Computed values

amorphous InGaZnO4, In atom (bonded to 5 O; 3.82 Å from the defect) at an O vacancy holding one H (charge +1; as H on metal; the missing O was bonded to 1 In and 2 Zn; nearest metals Zn at 2.0 Å, In at 2.1 Å, Zn at 2.3 Å, Ga at 2.8 Å and Ga at 3.0 Å) by HSE06 on r2SCAN geometries (remark: such values missed their lab check, which had only other elements; a learned potential made the glass) -> quadrupole coupling constant C_Q of ¹¹⁵In 231 MHz
In-Zn-O in the amorphous phase (In:Zn at. ratio 5:1), In atom (bonded to 5 O; 2.99 Å from the defect) at interstitial H (charge +1; as a hydroxyl; nearest metals In at 2.6 Å, In at 2.7 Å, In at 2.9 Å, In at 3.0 Å and In at 3.2 Å) by HSE06 on r2SCAN geometries (remark: such values missed their lab check, which had only other elements; a learned potential made the glass) -> quadrupole coupling constant C_Q of ¹¹⁵In 317 MHz
In-Zn-O in the amorphous phase (In:Zn at. ratio 1:3), In atom (bonded to 5 O and 1 H; to 6 O without the defect; 1.87 Å from the defect) at an O vacancy holding one H (charge +1; as H on metal; the missing O was bonded to 3 In and 1 Zn; nearest metals Zn at 2.0 Å, In at 2.1 Å, In at 2.2 Å, In at 2.7 Å and Zn at 2.8 Å) by HSE06 on r2SCAN geometries (remark: such values missed their lab check, which had only other elements; a learned potential made the glass) -> quadrupole coupling constant C_Q of ¹¹⁵In -223 MHz
amorphous InGaZnO_x (In/Ga/Zn molar ratio 2/1/2), In atom (bonded to 6 O; 3.83 Å from the defect) at interstitial H (charge -1; as H on metal; nearest metals In at 1.9 Å, In at 2.0 Å, Zn at 3.1 Å, Zn at 3.3 Å and Zn at 3.5 Å) by HSE06 on r2SCAN geometries (remark: such values missed their lab check, which had only other elements; a learned potential made the glass; usually not the lowest form at this charge; includes a lasting rearrangement of the glass) -> quadrupole coupling constant C_Q of ¹¹⁵In 326 MHz
amorphous In-Zn oxide (In:Zn = 1:1), In atom (bonded to 6 O; 3.43 Å from the defect) at an O vacancy (charge +2; the missing O was bonded to 3 In; nearest metals In at 1.9 Å, In at 2.1 Å, In at 2.6 Å, Zn at 2.9 Å and Zn at 3.3 Å) by HSE06 on r2SCAN geometries (remark: such values missed their lab check, which had only other elements; a learned potential made the glass) -> quadrupole coupling constant C_Q of ¹¹⁵In 201 MHz
In-Ga-O in the amorphous phase (In:Ga at. ratio 3:1), In atom (bonded to 5 O; 3.06 Å from the defect) at interstitial H (charge -1; as a hydroxyl; nearest metals Ga at 2.5 Å, In at 2.6 Å, In at 2.9 Å, Ga at 3.0 Å and In at 3.1 Å) by DFT (r2SCAN) (remark: such values missed their lab check, which had only other elements; a learned potential made the glass; metals trap two of the electrons, and in HSE06 such forms are almost never as stable as charge +1; the sign means little, as η is near 1) -> quadrupole coupling constant C_Q of ¹¹⁵In 168 MHz, asymmetry parameter of the nuclear quadrupole interaction 0.94
amorphous InGaZnO_x (In/Ga/Zn molar ratio 4/1/1), In atom (bonded to 6 O at 2.08 to 2.30 Å), pristine, quenched model 1 by DFT (r2SCAN) (remark: such values missed their lab check, which had only other elements; a learned potential made the glass) -> quadrupole coupling constant C_Q of ¹¹⁵In -194 MHz, asymmetry parameter of the nuclear quadrupole interaction 0.46
amorphous InGaZnO_x (In/Ga/Zn molar ratio 4/2/3), In atom (bonded to 5 O at 2.03 to 2.25 Å), pristine, quenched model 6 by DFT (r2SCAN) (remark: such values missed their lab check, which had only other elements; a learned potential made the glass) -> quadrupole coupling constant C_Q of ¹¹⁵In -218 MHz, asymmetry parameter of the nuclear quadrupole interaction 0.55